Calculated properties

When AlNiPdTi [F-43m] is calculated with HSE, the DOS within ~0.4 eV of E_F is 0.551 states/eV per atom.

When a substitutional Zn impurity at the Ag site in AgFe2S3 [Cmce] (on 1 of 4 sublattice sites) is calculated with HSE, the DOS within ~0.4 eV of E_F is 0.279 states/eV per atom.